Relaxed structures from a DFT study of Al substituting for Si at the coincidence interface of C54 TiSi2(001) with N-terminated wurtzite AlN(000-1)

They can include metastable forms and reference structures, such as a clean host or a free molecule. Learned potentials proposed many of the starting structures, and made any amorphous part.

A periodic cell (Al37N36Si53Ti27), relaxed in r2SCAN with the first 30 atoms held:
153
Lattice="9.5153 0 0 4.7153 8.2648 0 1.3035 1.5472 25.1302" pbc="T T T"
N 5.257 5.02 20.749
N 11.582 5.033 20.733
N 3.676 2.253 20.753
N 8.428 5.037 20.828
N 9.986 7.765 20.846
N 6.824 7.767 20.883
N 6.841 2.275 20.965
N 10.032 2.282 20.958
N 13.161 7.754 20.977
Al 5.184 3.232 21.401
Al 11.701 3.245 21.384
Al 13.188 5.826 21.388
Al 6.824 5.908 21.403
Al 10.04 5.924 21.361
Al 8.422 8.72 21.412
Al 8.44 3.239 21.493
Al 11.546 8.679 21.51
Al 14.779 8.69 21.547
Si 3.765 4.089 23.588
Si 6.241 5.48 23.874
Si 10.752 5.456 23.879
Si 8.463 9.466 23.87
Ti 6.246 2.646 23.952
Ti 10.914 2.659 24.007
Si 8.569 3.918 23.984
Ti 8.534 6.824 24.014
Ti 13.298 6.858 23.999
Si 6.066 8.249 24.015
Si 11.073 8.272 23.987
Si 13.356 9.537 24.123
Ti 10.84 3.203 0.844
Si 3.644 1.814 0.889
Ti 6.076 3.213 0.947
Si 3.735 4.602 0.942
Ti 8.425 7.337 0.939
Si 1.394 0.473 0.953
Si 6.099 0.463 0.992
Si 8.445 1.81 0.998
Si 8.493 4.605 0.96
Si 10.79 5.941 0.991
Si 6.013 5.953 0.981
Ti 13.199 7.334 1.088
Si 3.735 0.496 3.076
Si 8.487 0.489 3.143
Si 1.279 1.837 3.07
Si 6.033 1.826 3.095
Ti 3.69 3.2 3.075
Ti 8.44 3.224 3.108
Si 6.092 4.606 3.104
Si 10.864 4.567 3.076
Si 3.645 5.911 3.139
Si 8.391 5.965 3.099
Ti 10.808 7.336 3.113
Ti 6.039 7.355 3.108
Ti 2.514 1.175 5.235
Ti 7.261 1.18 5.229
Si 9.677 2.542 5.227
Si 4.922 2.582 5.218
Si 2.464 3.874 5.233
Si 7.223 3.916 5.233
Ti 4.877 5.291 5.248
Ti 9.63 5.286 5.206
Si 7.272 6.697 5.241
Si 12.032 6.686 5.229
Si 4.828 8.039 5.247
Si 9.577 8.04 5.211
Ti 4.828 1.184 7.317
Si 9.623 3.922 7.347
Ti 12.057 5.296 7.35
Si 9.606 6.685 7.33
Si 11.959 8.058 7.34
Ti 9.638 1.15 7.388
Si 2.546 2.585 7.437
Si 7.254 2.558 7.366
Si 4.799 3.859 7.389
Ti 7.225 5.312 7.383
Si 4.893 6.71 7.371
Si 7.209 8.051 7.402
Si 5.984 0.588 9.344
Si 10.812 5.949 9.342
Si 8.31 1.777 9.462
Ti 10.645 3.135 9.55
Si 8.534 4.652 9.469
Ti 13.178 7.383 9.527
Ti 6.171 3.399 9.553
Si 3.823 4.71 9.617
Si 6.033 6.105 9.551
Ti 8.423 7.326 9.569
Si 6.058 8.644 9.574
Al 3.635 2.033 9.904
Ti 11.738 8.74 11.539
Si 9.577 0.814 11.565
Ti 8.4 3.171 11.557
Si 7.286 5.547 11.556
Ti 9.856 5.78 11.567
Si 11.495 3.675 11.75
Si 12.538 5.956 11.688
Si 9.066 8.624 11.718
Si 5.523 2.528 11.772
N 3.664 5.913 13.438
N 6.802 5.9 13.356
N 5.289 8.689 13.354
N 5.264 3.108 13.486
N 2.128 3.189 13.491
N 8.456 8.661 13.465
N 8.456 3.149 13.617
N 9.982 5.911 13.656
N 11.659 8.622 13.652
Al 5.244 4.975 13.948
Al 6.844 7.738 13.916
Al 3.681 2.221 14.042
Al 10.034 2.236 14.032
Al 8.411 4.976 14.039
Al 13.238 7.748 14.036
Al 6.911 2.182 14.074
Al 11.578 5.036 14.091
Al 10.067 7.733 14.08
N 3.682 2.236 15.93
N 10.051 2.225 15.933
N 5.259 4.988 15.871
N 6.831 7.75 15.853
N 13.229 7.745 15.94
N 6.863 2.236 15.972
N 8.399 4.994 15.955
N 11.619 4.997 15.972
N 10.01 7.767 15.979
Al 2.098 3.154 16.497
Al 5.285 3.156 16.474
Al 8.445 3.156 16.493
Al 3.696 5.925 16.486
Al 6.834 5.927 16.466
Al 9.993 5.924 16.463
Al 5.27 8.668 16.517
Al 8.411 8.657 16.479
Al 11.614 8.668 16.497
N 5.283 3.167 18.37
N 8.45 3.161 18.421
N 11.603 3.163 18.381
N 6.839 5.944 18.363
N 10.003 5.933 18.362
N 13.197 5.944 18.374
N 8.402 8.669 18.375
N 11.608 8.682 18.43
N 14.762 8.686 18.433
Al 3.686 2.246 18.892
Al 5.264 5.011 18.894
Al 8.428 5.016 18.921
Al 11.595 5.017 18.867
Al 10.001 7.76 18.931
Al 6.861 2.254 18.99
Al 10.035 2.257 19.007
Al 6.831 7.762 18.979
Al 13.182 7.759 19.013

A periodic cell (Al37N36Si53Ti27), relaxed in r2SCAN with the first 30 atoms held:
153
Lattice="9.5153 0 0 4.7153 8.2648 0 1.3035 1.5472 25.1302" pbc="T T T"
N 5.257 5.02 20.749
N 11.582 5.033 20.733
N 3.676 2.253 20.753
N 8.428 5.037 20.828
N 9.986 7.765 20.846
N 6.824 7.767 20.883
N 6.841 2.275 20.965
N 10.032 2.282 20.958
N 13.161 7.754 20.977
Al 5.184 3.232 21.401
Al 11.701 3.245 21.384
Al 13.188 5.826 21.388
Al 6.824 5.908 21.403
Al 10.04 5.924 21.361
Al 8.422 8.72 21.412
Al 8.44 3.239 21.493
Al 11.546 8.679 21.51
Al 14.779 8.69 21.547
Si 3.765 4.089 23.588
Si 6.241 5.48 23.874
Si 10.752 5.456 23.879
Si 8.463 9.466 23.87
Ti 6.246 2.646 23.952
Ti 10.914 2.659 24.007
Si 8.569 3.918 23.984
Ti 8.534 6.824 24.014
Ti 13.298 6.858 23.999
Si 6.066 8.249 24.015
Si 11.073 8.272 23.987
Si 13.356 9.537 24.123
Ti 10.83 3.166 0.839
Si 3.635 1.775 0.89
Si 3.722 4.564 0.941
Ti 8.413 7.297 0.937
Si 1.386 0.433 0.95
Si 6.088 0.426 0.994
Si 8.435 1.768 1
Ti 6.064 3.173 0.95
Si 8.482 4.564 0.959
Si 6.003 5.912 0.982
Si 10.78 5.904 0.988
Ti 13.187 7.293 1.089
Si 3.745 0.445 3.072
Si 8.494 0.439 3.145
Si 1.284 1.787 3.064
Si 6.036 1.779 3.103
Ti 3.702 3.151 3.074
Ti 8.443 3.175 3.107
Si 10.867 4.52 3.064
Si 6.097 4.555 3.109
Si 3.655 5.862 3.14
Si 8.399 5.914 3.095
Ti 6.045 7.304 3.106
Ti 10.817 7.288 3.111
Ti 2.506 1.086 5.219
Ti 7.263 1.094 5.226
Si 4.913 2.505 5.236
Si 9.673 2.461 5.221
Si 2.456 3.797 5.209
Si 7.219 3.835 5.236
Ti 9.631 5.199 5.207
Si 7.272 6.607 5.233
Si 12.024 6.6 5.228
Si 9.57 7.952 5.208
Ti 4.869 5.204 5.26
Si 4.828 7.949 5.252
Ti 4.831 1.077 7.333
Ti 12.061 5.188 7.326
Si 9.645 6.583 7.329
Si 12 7.956 7.339
Ti 9.659 1.071 7.382
Si 2.569 2.514 7.38
Si 7.267 2.458 7.353
Si 4.824 3.788 7.437
Si 9.633 3.822 7.359
Ti 7.244 5.233 7.385
Si 4.872 6.603 7.411
Si 7.188 7.942 7.36
Si 10.899 5.793 9.35
Si 10.78 8.7 9.333
Si 8.351 1.728 9.471
Ti 6.239 3.261 9.534
Si 8.572 4.607 9.459
Ti 8.418 7.266 9.52
Si 3.553 1.672 9.575
Ti 10.708 3.002 9.566
Si 6.027 6.006 9.561
Ti 13.169 7.317 9.581
Si 6.049 8.545 9.563
Al 3.744 4.331 9.924
Ti 9.865 5.911 11.548
Ti 11.747 8.86 11.549
Si 9.608 0.834 11.566
Ti 8.461 3.196 11.554
Si 7.316 5.568 11.555
Si 12.56 6.01 11.734
Si 9.078 8.69 11.676
Si 5.437 2.663 11.752
Si 11.395 3.825 11.781
N 6.791 5.944 13.343
N 5.278 8.736 13.367
N 8.427 8.732 13.427
N 5.244 3.174 13.482
N 2.102 3.257 13.504
N 13.152 5.983 13.482
N 8.446 3.196 13.616
N 11.641 8.711 13.634
N 9.961 5.997 13.675
Al 6.836 7.784 13.909
Al 3.652 2.282 14.035
Al 10.026 2.286 14.039
Al 5.228 5.041 13.957
Al 8.408 5.03 14.03
Al 13.217 7.82 14.046
Al 6.895 2.26 14.087
Al 11.545 5.1 14.107
Al 10.044 7.812 14.07
N 6.823 7.788 15.849
N 3.67 2.279 15.925
N 10.039 2.264 15.939
N 5.247 5.032 15.876
N 13.21 7.796 15.946
N 6.849 2.286 15.977
N 8.389 5.034 15.952
N 11.602 5.041 15.985
N 9.998 7.823 15.974
Al 5.269 3.198 16.479
Al 8.437 3.199 16.496
Al 11.601 3.195 16.497
Al 3.681 5.969 16.486
Al 6.827 5.964 16.466
Al 9.979 5.973 16.457
Al 5.26 8.706 16.517
Al 8.398 8.7 16.48
Al 11.6 8.715 16.506
N 5.274 3.19 18.372
N 8.444 3.185 18.423
N 11.597 3.186 18.382
N 6.833 5.967 18.364
N 9.995 5.96 18.36
N 13.191 5.97 18.376
N 8.394 8.693 18.375
N 11.6 8.708 18.434
N 14.757 8.708 18.434
Al 3.679 2.267 18.894
Al 5.258 5.033 18.894
Al 8.423 5.038 18.922
Al 11.588 5.04 18.864
Al 9.993 7.782 18.933
Al 6.854 2.277 18.992
Al 10.03 2.277 19.006
Al 6.825 7.781 18.979
Al 13.177 7.78 19.014

A periodic cell (Al37N36Si53Ti27), relaxed in r2SCAN with the first 30 atoms held:
153
Lattice="9.5153 0 0 4.7153 8.2648 0 1.3035 1.5472 25.1302" pbc="T T T"
N 5.257 5.02 20.749
N 11.582 5.033 20.733
N 3.676 2.253 20.753
N 8.428 5.037 20.828
N 9.986 7.765 20.846
N 6.824 7.767 20.883
N 6.841 2.275 20.965
N 10.032 2.282 20.958
N 13.161 7.754 20.977
Al 5.184 3.232 21.401
Al 11.701 3.245 21.384
Al 13.188 5.826 21.388
Al 6.824 5.908 21.403
Al 10.04 5.924 21.361
Al 8.422 8.72 21.412
Al 8.44 3.239 21.493
Al 11.546 8.679 21.51
Al 14.779 8.69 21.547
Si 3.765 4.089 23.588
Si 6.241 5.48 23.874
Si 10.752 5.456 23.879
Si 8.463 9.466 23.87
Ti 6.246 2.646 23.952
Ti 10.914 2.659 24.007
Si 8.569 3.918 23.984
Ti 8.534 6.824 24.014
Ti 13.298 6.858 23.999
Si 6.066 8.249 24.015
Si 11.073 8.272 23.987
Si 13.356 9.537 24.123
Ti 10.836 3.2 0.843
Si 3.639 1.811 0.889
Ti 6.073 3.21 0.947
Si 3.73 4.598 0.942
Ti 8.422 7.335 0.938
Si 1.392 0.469 0.952
Si 6.097 0.46 0.993
Si 8.443 1.806 0.996
Si 8.49 4.602 0.959
Si 10.787 5.94 0.99
Si 6.01 5.95 0.979
Ti 13.196 7.33 1.087
Si 3.729 0.492 3.078
Si 8.479 0.485 3.139
Si 1.272 1.835 3.067
Si 6.022 1.823 3.095
Ti 3.685 3.196 3.076
Ti 8.431 3.22 3.104
Si 6.086 4.602 3.103
Si 10.852 4.564 3.069
Si 3.64 5.908 3.135
Si 8.383 5.961 3.096
Ti 10.798 7.335 3.117
Ti 6.032 7.351 3.107
Ti 2.504 1.167 5.231
Ti 7.256 1.178 5.221
Si 9.667 2.542 5.221
Si 4.915 2.572 5.227
Si 2.454 3.879 5.219
Si 7.216 3.91 5.23
Ti 4.867 5.284 5.245
Ti 9.622 5.287 5.203
Si 7.269 6.689 5.236
Si 12.022 6.674 5.223
Si 4.821 8.033 5.243
Si 9.568 8.043 5.228
Si 9.594 3.924 7.334
Ti 12.04 5.287 7.348
Si 9.596 6.672 7.34
Si 11.971 8.047 7.311
Ti 9.635 1.15 7.38
Ti 4.791 1.192 7.368
Si 2.521 2.601 7.384
Si 7.231 2.55 7.361
Si 4.783 3.866 7.387
Ti 7.212 5.304 7.382
Si 4.885 6.701 7.37
Si 7.185 8.026 7.387
Si 10.758 8.779 9.314
Si 10.819 5.934 9.352
Si 8.304 1.79 9.455
Ti 10.653 3.094 9.486
Ti 6.127 3.356 9.541
Si 8.517 4.642 9.464
Ti 13.169 7.402 9.51
Si 6.012 6.085 9.555
Ti 8.416 7.342 9.563
Si 6.054 8.624 9.559
Si 3.806 4.717 9.665
Si 3.551 1.989 9.912
Ti 11.735 8.785 11.516
Si 9.591 0.841 11.559
Ti 8.407 3.178 11.555
Si 7.283 5.558 11.554
Ti 9.854 5.756 11.57
Al 11.639 3.527 11.734
Si 12.524 5.99 11.674
Si 9.044 8.665 11.702
Si 5.505 2.553 11.776
N 5.288 8.697 13.35
N 3.671 5.923 13.433
N 6.806 5.904 13.355
N 5.264 3.111 13.492
N 8.459 8.665 13.45
N 8.461 3.149 13.613
N 2.152 3.169 13.57
N 9.99 5.907 13.637
N 11.652 8.627 13.634
Al 5.245 4.984 13.949
Al 6.842 7.744 13.913
Al 10.051 2.244 14.041
Al 8.413 4.977 14.036
Al 13.237 7.755 14.027
Al 3.69 2.217 14.082
Al 6.917 2.184 14.075
Al 11.593 5.023 14.084
Al 10.071 7.729 14.079
N 10.048 2.224 15.944
N 5.262 4.989 15.872
N 13.229 7.749 15.935
N 6.835 7.753 15.851
N 3.7 2.226 15.96
N 6.868 2.237 15.971
N 8.404 4.995 15.952
N 11.621 5.003 15.972
N 10.012 7.764 15.974
Al 2.103 3.155 16.488
Al 5.294 3.157 16.484
Al 8.449 3.156 16.496
Al 3.696 5.928 16.484
Al 6.837 5.928 16.464
Al 9.999 5.922 16.465
Al 5.269 8.669 16.517
Al 8.415 8.651 16.49
Al 11.617 8.668 16.499
N 5.289 3.169 18.377
N 8.451 3.163 18.424
N 11.605 3.164 18.378
N 6.841 5.945 18.362
N 10.005 5.933 18.363
N 13.199 5.946 18.373
N 8.405 8.665 18.382
N 11.609 8.682 18.43
N 14.764 8.685 18.434
Al 3.688 2.246 18.89
Al 5.266 5.012 18.894
Al 8.429 5.016 18.922
Al 11.598 5.016 18.865
Al 10.003 7.759 18.935
Al 6.864 2.255 18.993
Al 10.038 2.258 19.004
Al 6.831 7.761 18.98
Al 13.184 7.758 19.013

A periodic cell (Al37N36Si53Ti27), relaxed in r2SCAN with the first 30 atoms held:
153
Lattice="9.5153 0 0 4.7153 8.2648 0 1.3035 1.5472 25.1302" pbc="T T T"
N 5.257 5.02 20.749
N 11.582 5.033 20.733
N 3.676 2.253 20.753
N 8.428 5.037 20.828
N 9.986 7.765 20.846
N 6.824 7.767 20.883
N 6.841 2.275 20.965
N 10.032 2.282 20.958
N 13.161 7.754 20.977
Al 5.184 3.232 21.401
Al 11.701 3.245 21.384
Al 13.188 5.826 21.388
Al 6.824 5.908 21.403
Al 10.04 5.924 21.361
Al 8.422 8.72 21.412
Al 8.44 3.239 21.493
Al 11.546 8.679 21.51
Al 14.779 8.69 21.547
Si 3.765 4.089 23.588
Si 6.241 5.48 23.874
Si 10.752 5.456 23.879
Si 8.463 9.466 23.87
Ti 6.246 2.646 23.952
Ti 10.914 2.659 24.007
Si 8.569 3.918 23.984
Ti 8.534 6.824 24.014
Ti 13.298 6.858 23.999
Si 6.066 8.249 24.015
Si 11.073 8.272 23.987
Si 13.356 9.537 24.123
Ti 10.841 3.197 0.84
Si 3.644 1.806 0.888
Ti 6.075 3.207 0.944
Si 3.735 4.595 0.939
Ti 8.424 7.329 0.936
Si 1.395 0.466 0.95
Si 6.099 0.457 0.991
Si 8.445 1.804 0.997
Si 8.493 4.597 0.959
Si 6.014 5.946 0.98
Si 10.791 5.936 0.989
Ti 13.199 7.329 1.086
Si 3.747 0.484 3.069
Si 8.495 0.48 3.14
Si 1.283 1.83 3.064
Si 6.039 1.82 3.091
Ti 3.698 3.193 3.069
Ti 8.446 3.216 3.108
Si 6.101 4.596 3.1
Si 10.868 4.561 3.069
Si 3.655 5.902 3.132
Si 8.402 5.956 3.098
Ti 6.048 7.345 3.103
Ti 10.817 7.328 3.111
Ti 2.519 1.153 5.214
Ti 7.272 1.171 5.218
Si 9.686 2.533 5.225
Si 4.926 2.568 5.209
Si 2.472 3.869 5.219
Si 7.229 3.906 5.235
Ti 4.886 5.277 5.24
Ti 9.641 5.274 5.209
Si 7.286 6.678 5.237
Si 12.045 6.665 5.22
Si 4.839 8.019 5.242
Si 9.581 8.022 5.211
Ti 4.83 1.176 7.32
Si 9.63 6.667 7.348
Si 11.991 8.036 7.304
Ti 9.662 1.137 7.38
Si 7.265 2.54 7.363
Si 2.563 2.562 7.365
Si 4.82 3.87 7.386
Si 9.638 3.91 7.358
Ti 7.242 5.299 7.393
Ti 12.051 5.279 7.352
Si 4.897 6.676 7.374
Si 7.21 8.021 7.384
Si 10.774 8.809 9.297
Si 10.862 5.972 9.401
Si 8.361 1.803 9.464
Ti 10.75 3.108 9.528
Ti 6.167 3.339 9.547
Si 8.553 4.64 9.472
Ti 13.189 7.4 9.487
Si 3.748 4.518 9.573
Si 6.041 6.113 9.569
Ti 8.462 7.349 9.575
Si 6.071 8.639 9.572
Si 3.618 1.91 9.664
Ti 11.744 8.841 11.501
Si 9.579 0.778 11.569
Ti 8.452 3.195 11.566
Si 7.258 5.54 11.559
Ti 9.818 5.711 11.587
Al 12.718 5.913 11.671
Si 9.017 8.753 11.678
Si 5.475 2.608 11.777
Si 11.383 3.697 11.81
N 6.797 5.909 13.365
N 5.271 8.692 13.365
N 8.436 8.696 13.433
N 5.255 3.13 13.506
N 2.101 3.175 13.539
N 3.678 5.919 13.517
N 8.445 3.155 13.629
N 9.974 5.957 13.637
N 11.633 8.635 13.602
Al 6.833 7.75 13.914
Al 5.243 4.995 13.994
Al 8.406 4.991 14.041
Al 13.216 7.753 14.037
Al 3.666 2.241 14.058
Al 6.898 2.195 14.078
Al 10.02 2.233 14.054
Al 11.573 5.047 14.077
Al 10.043 7.766 14.08
N 3.678 2.245 15.943
N 5.266 4.994 15.905
N 6.827 7.761 15.853
N 13.21 7.765 15.945
N 6.856 2.24 15.973
N 10.038 2.229 15.951
N 8.4 5.006 15.954
N 11.603 5.009 15.971
N 10 7.785 15.974
Al 2.087 3.167 16.496
Al 5.281 3.161 16.488
Al 8.439 3.165 16.496
Al 3.685 5.935 16.477
Al 6.836 5.938 16.475
Al 9.991 5.937 16.465
Al 5.258 8.674 16.522
Al 8.401 8.669 16.488
Al 11.606 8.679 16.512
N 5.281 3.17 18.379
N 8.444 3.168 18.424
N 11.599 3.169 18.382
N 9.999 5.942 18.363
N 6.84 5.951 18.369
N 13.193 5.951 18.372
N 8.398 8.674 18.38
N 11.602 8.688 18.437
N 14.758 8.689 18.437
Al 3.682 2.252 18.893
Al 5.261 5.017 18.891
Al 8.427 5.021 18.924
Al 11.593 5.023 18.865
Al 9.996 7.766 18.937
Al 6.858 2.26 18.996
Al 10.032 2.261 19.006
Al 6.827 7.766 18.982
Al 13.179 7.761 19.014

A periodic cell (Al37N36Si53Ti27), relaxed in r2SCAN with the first 30 atoms held:
153
Lattice="9.5153 0 0 4.7153 8.2648 0 1.3035 1.5472 25.1302" pbc="T T T"
N 5.257 5.02 20.749
N 11.582 5.033 20.733
N 3.676 2.253 20.753
N 8.428 5.037 20.828
N 9.986 7.765 20.846
N 6.824 7.767 20.883
N 6.841 2.275 20.965
N 10.032 2.282 20.958
N 13.161 7.754 20.977
Al 5.184 3.232 21.401
Al 11.701 3.245 21.384
Al 13.188 5.826 21.388
Al 6.824 5.908 21.403
Al 10.04 5.924 21.361
Al 8.422 8.72 21.412
Al 8.44 3.239 21.493
Al 11.546 8.679 21.51
Al 14.779 8.69 21.547
Si 3.765 4.089 23.588
Si 6.241 5.48 23.874
Si 10.752 5.456 23.879
Si 8.463 9.466 23.87
Ti 6.246 2.646 23.952
Ti 10.914 2.659 24.007
Si 8.569 3.918 23.984
Ti 8.534 6.824 24.014
Ti 13.298 6.858 23.999
Si 6.066 8.249 24.015
Si 11.073 8.272 23.987
Si 13.356 9.537 24.123
Ti 10.835 3.183 0.84
Si 1.392 0.451 0.95
Si 3.639 1.793 0.888
Ti 6.07 3.191 0.947
Si 3.729 4.582 0.94
Ti 8.418 7.315 0.935
Si 6.094 0.442 0.993
Si 8.441 1.787 0.998
Si 8.487 4.582 0.957
Si 6.008 5.931 0.981
Si 10.784 5.923 0.989
Ti 13.194 7.313 1.087
Si 3.742 0.467 3.067
Si 8.491 0.462 3.143
Si 1.28 1.81 3.061
Si 6.037 1.799 3.095
Ti 3.698 3.174 3.071
Ti 8.443 3.198 3.104
Si 10.866 4.542 3.066
Si 6.099 4.578 3.103
Si 3.651 5.885 3.134
Si 8.4 5.937 3.093
Ti 6.043 7.327 3.104
Ti 10.814 7.31 3.114
Ti 2.511 1.126 5.213
Ti 7.264 1.134 5.225
Si 4.92 2.54 5.221
Si 9.68 2.504 5.217
Si 2.463 3.837 5.216
Si 7.224 3.863 5.24
Ti 4.878 5.246 5.242
Ti 9.632 5.24 5.205
Si 7.276 6.638 5.22
Si 12.032 6.63 5.227
Si 4.83 7.992 5.245
Si 9.572 8.001 5.208
Ti 4.841 1.14 7.335
Si 9.627 6.637 7.317
Si 11.995 7.995 7.321
Ti 9.642 1.119 7.374
Si 2.563 2.536 7.372
Si 7.274 2.502 7.373
Si 4.822 3.828 7.386
Si 9.633 3.866 7.358
Ti 12.068 5.23 7.357
Ti 7.238 5.265 7.382
Si 4.888 6.648 7.381
Si 7.219 7.985 7.351
Si 10.824 5.888 9.335
Si 10.795 8.757 9.316
Si 6.116 8.605 9.44
Si 8.367 1.751 9.54
Ti 10.746 3.073 9.541
Ti 6.162 3.321 9.535
Si 8.553 4.619 9.467
Si 6.023 6.05 9.549
Ti 8.45 7.306 9.531
Ti 13.159 7.325 9.522
Si 3.643 1.847 9.668
Si 3.754 4.523 9.73
Al 9.76 0.756 11.53
Si 7.28 5.584 11.548
Ti 8.399 3.244 11.601
Ti 9.853 5.817 11.55
Ti 11.706 8.799 11.567
Si 12.554 5.968 11.692
Si 9.064 8.706 11.67
Si 5.529 2.602 11.779
Si 11.356 3.735 11.79
N 3.648 5.938 13.446
N 6.791 5.933 13.356
N 5.277 8.723 13.409
N 8.436 8.713 13.426
N 2.107 3.224 13.515
N 5.249 3.15 13.491
N 8.458 3.167 13.615
N 11.652 8.651 13.636
N 9.963 5.968 13.67
Al 6.837 7.773 13.93
Al 3.663 2.261 14.041
Al 5.232 5.013 13.957
Al 8.407 5.016 14.037
Al 13.235 7.773 14.046
Al 6.897 2.213 14.07
Al 10.037 2.258 14.068
Al 11.553 5.074 14.091
Al 10.044 7.777 14.075
N 3.673 2.26 15.93
N 5.251 5.014 15.877
N 6.832 7.771 15.862
N 13.214 7.768 15.946
N 10.04 2.249 15.956
N 6.856 2.259 15.966
N 8.389 5.013 15.953
N 11.607 5.024 15.976
N 9.999 7.802 15.975
Al 5.277 3.178 16.475
Al 8.435 3.179 16.502
Al 11.606 3.182 16.501
Al 3.684 5.947 16.491
Al 6.828 5.947 16.47
Al 9.983 5.952 16.457
Al 5.262 8.686 16.521
Al 8.403 8.684 16.488
Al 11.605 8.692 16.505
N 5.279 3.179 18.37
N 8.443 3.175 18.426
N 11.599 3.177 18.384
N 9.996 5.948 18.359
N 6.835 5.956 18.366
N 13.193 5.957 18.377
N 8.398 8.684 18.379
N 11.603 8.696 18.433
N 14.758 8.697 18.436
Al 3.682 2.259 18.895
Al 5.26 5.022 18.895
Al 8.424 5.028 18.924
Al 11.59 5.03 18.867
Al 9.996 7.772 18.935
Al 6.856 2.266 18.995
Al 10.032 2.268 19.007
Al 6.827 7.772 18.981
Al 13.178 7.77 19.016

A periodic cell (Al37N36Si53Ti27), relaxed in r2SCAN with the first 30 atoms held:
153
Lattice="9.5153 0 0 4.7153 8.2648 0 1.3035 1.5472 25.1302" pbc="T T T"
N 5.257 5.02 20.749
N 11.582 5.033 20.733
N 3.676 2.253 20.753
N 8.428 5.037 20.828
N 9.986 7.765 20.846
N 6.824 7.767 20.883
N 6.841 2.275 20.965
N 10.032 2.282 20.958
N 13.161 7.754 20.977
Al 5.184 3.232 21.401
Al 11.701 3.245 21.384
Al 13.188 5.826 21.388
Al 6.824 5.908 21.403
Al 10.04 5.924 21.361
Al 8.422 8.72 21.412
Al 8.44 3.239 21.493
Al 11.546 8.679 21.51
Al 14.779 8.69 21.547
Si 3.765 4.089 23.588
Si 6.241 5.48 23.874
Si 10.752 5.456 23.879
Si 8.463 9.466 23.87
Ti 6.246 2.646 23.952
Ti 10.914 2.659 24.007
Si 8.569 3.918 23.984
Ti 8.534 6.824 24.014
Ti 13.298 6.858 23.999
Si 6.066 8.249 24.015
Si 11.073 8.272 23.987
Si 13.356 9.537 24.123
Ti 10.83 3.176 0.839
Si 3.634 1.787 0.887
Ti 6.065 3.183 0.947
Si 3.723 4.575 0.939
Ti 8.413 7.308 0.935
Si 1.386 0.446 0.951
Si 6.09 0.434 0.993
Si 8.435 1.78 0.997
Si 8.481 4.575 0.958
Si 6.002 5.924 0.979
Si 10.78 5.916 0.988
Ti 13.189 7.306 1.085
Si 3.732 0.46 3.068
Si 8.479 0.454 3.142
Si 1.268 1.803 3.062
Si 6.027 1.791 3.096
Ti 3.687 3.166 3.071
Ti 8.433 3.189 3.104
Si 10.856 4.534 3.064
Si 6.088 4.57 3.101
Si 3.64 5.878 3.133
Si 8.388 5.93 3.093
Ti 6.032 7.32 3.103
Ti 10.803 7.301 3.114
Ti 2.493 1.115 5.213
Ti 7.25 1.118 5.228
Si 4.901 2.522 5.224
Si 9.662 2.495 5.229
Si 2.444 3.821 5.212
Si 7.206 3.854 5.227
Ti 4.859 5.234 5.241
Ti 9.617 5.224 5.2
Si 7.258 6.634 5.227
Si 12.017 6.617 5.229
Si 4.812 7.986 5.237
Si 9.557 7.988 5.204
Ti 4.809 1.117 7.342
Ti 12.04 5.206 7.35
Si 9.596 6.62 7.301
Si 11.967 7.98 7.336
Ti 9.628 1.1 7.384
Si 2.536 2.527 7.381
Si 7.244 2.493 7.363
Si 4.798 3.815 7.374
Si 9.597 3.859 7.368
Ti 7.223 5.247 7.367
Si 4.846 6.643 7.374
Si 7.171 7.98 7.358
Si 10.786 5.856 9.312
Si 10.758 8.728 9.339
Si 8.313 1.75 9.471
Ti 6.117 3.308 9.518
Si 8.498 4.624 9.53
Si 5.967 6.03 9.451
Ti 8.416 7.311 9.491
Si 3.581 1.776 9.64
Ti 10.697 3.068 9.56
Ti 13.126 7.323 9.554
Si 6.048 8.584 9.556
Si 3.698 4.447 9.768
Al 7.161 5.634 11.538
Si 9.625 0.815 11.557
Ti 8.409 3.121 11.602
Ti 9.899 5.904 11.563
Ti 11.753 8.859 11.554
Si 12.575 5.951 11.695
Si 9.078 8.681 11.677
Si 5.568 2.643 11.796
Si 11.404 3.783 11.769
N 3.668 5.943 13.445
N 6.816 5.923 13.414
N 5.301 8.713 13.363
N 8.447 8.72 13.437
N 2.122 3.235 13.49
N 5.262 3.159 13.511
N 8.464 3.19 13.619
N 9.974 5.974 13.658
N 11.667 8.66 13.654
Al 6.859 7.767 13.93
Al 3.674 2.266 14.039
Al 10.047 2.264 14.035
Al 5.25 5.016 13.985
Al 13.243 7.782 14.038
Al 6.91 2.219 14.078
Al 8.419 5.022 14.063
Al 11.568 5.079 14.092
Al 10.061 7.792 14.073
N 10.052 2.249 15.934
N 3.68 2.265 15.929
N 5.256 5.016 15.896
N 6.838 7.78 15.864
N 13.23 7.771 15.943
N 6.866 2.266 15.974
N 8.407 5.019 15.968
N 11.615 5.029 15.974
N 10.008 7.804 15.976
Al 2.098 3.183 16.497
Al 5.284 3.179 16.48
Al 8.449 3.18 16.501
Al 3.692 5.952 16.496
Al 6.837 5.953 16.471
Al 9.996 5.958 16.467
Al 5.272 8.692 16.521
Al 8.411 8.688 16.486
Al 11.616 8.695 16.499
N 5.284 3.179 18.374
N 8.451 3.175 18.425
N 11.603 3.179 18.381
N 6.84 5.959 18.367
N 10.004 5.951 18.364
N 13.195 5.961 18.381
N 8.403 8.686 18.379
N 11.609 8.697 18.431
N 14.763 8.701 18.435
Al 3.686 2.26 18.895
Al 5.265 5.024 18.894
Al 8.429 5.03 18.923
Al 11.595 5.032 18.869
Al 10.002 7.776 18.935
Al 6.861 2.267 18.993
Al 10.036 2.27 19.009
Al 6.832 7.775 18.981
Al 13.182 7.773 19.016
